First-principles data

When solid In(dmap)2(Me) (molecular crystal, space group P-1, 2 formula units per primitive cell, hypothetical packing copied from the Ga analogue) is calculated with rev-vdW-DF2, the D_calc is 1.474 g cm⁻³.

When a Hf atom (in Br2HHfO; bonded to O and 2 Br, and to 2 O of the surface) of the adsorbed product of the step O-HfBr3* + H2O → O-HfBr2(OH)* + HBr (earlier: HfBr4 binds at O-H and loses Br as HBr) on α-cristobalite SiO2(101) with 4.9 single silanols per nm² (coverage 0.61 per nm²) is calculated with r2SCAN ΔSCF on r2SCAN+rVV10 geometries (remark: not checked against measurements; the product may have lower forms; less sure for a transition metal in a compound), the Hf 4f7/2 chemical shift referenced to the hafnium atom bonded to 4 Br in the free HfBr4 molecule is -1.33 eV, the initial-state term of ΔEB(Hf 4f7/2) relative to Hf attached to 4 Br in HfBr4 gas is -1.16 eV and the screening contribution to the Hf 4f7/2 binding energy shift with respect to Hf bound to 4 Br atoms in gaseous HfBr4 is -0.17 eV.

When La-doped 180° (110) domain wall (La on the Hf site) in the polar orthorhombic Pca2_1 phase of Hf0.5Zr0.5O2 (with the tetragonal pattern reversed and the polar layers in register, cations ordered in planes that alternate along c, charge -1, defect at (0, 0, 0) of the non-polar parent's cell, one defect per 74 Å² of wall, wall moving with oxygen crossing the cation plane) is calculated with HSE06 on r2SCAN+rVV10 geometries (remark: not checked against measurements; the wall slides freely from some places; depends on the cell's width; uncorrected for its images' field, which can attract the wall), the overall migration barrier of the domain wall past the defect in the easier direction is 0.441 eV and the overall activation energy for the domain wall to cross the defect, harder direction is 0.518 eV.

We ran rev-vdW-DF2 with HSE06 band edges on the tungsten interstitial (W_i) in fluorite CaF2 (atoms exchanged with reservoirs of the pure elements) (remark: a lower state may be missing; an unsure finite-size correction; not checked against measurements) and found that its E_form (EF at midgap) is 6.50 eV and its thermodynamically stable charge state at EF = E_VBM + Eg/2 is 2 e.

When SiMeCl3 adsorbed on bare TiN(100) (coverage 0.86 per nm², intact) is calculated with r2SCAN+rVV10 (remark: at best metastable, as a reacted form is lower in r2SCAN+rVV10), the Bader net charge on the adsorbed molecule or its fragments is -0.04 e and the adsorbate-induced work-function shift, Δφ is 0.66 eV.

When TiO2 (rutile) ((100) film clamped to the lattice of RuO2, space group Pnn2, the ideal rutile cell's axes, single domain at 0 K and fixed strain) is calculated with LDA (remark: the same calculation in r2SCAN+rVV10 missed its lab check; the cell is polar, so this may be a frozen ferroelectric's response; undoped rutile TiO2 comes out much too soft), the average static permittivity ⟨εs⟩ is 103, the static dielectric constant perpendicular to the film is 119, the static dielectric constant along a is 119, the static κ along the b axis is 103 and the static dielectric tensor component εcc is 88.6.

When the bond-breaking step that turns adsorbed CH2OH into adsorbed CHOH plus hydrogen adatom on Si/Ti-terminated Ti5Si3(0001) is calculated with optB88-vdW//rev-vdW-DF2 (remark: not checked against measurements; the program warned about an electronic state), the reaction energy relative to isolated adsorbed species, without coadsorbate interactions is -0.69 eV.

We ran optB88-vdW//rev-vdW-DF2 on the reaction Al(C2H5)2(acac)* → Al(C2H5)2* + acac* on Al/Ni-terminated NiAl(110) (acac: acetylacetonate) (remark: the same calculation in rev-vdW-DF2 missed its lab check; DFT didn't follow the whole path) and found that its barrier height from the adsorbed reactant to the transition state is 1.16 eV and its ETS relative to the gas-phase reactant is 0.02 eV.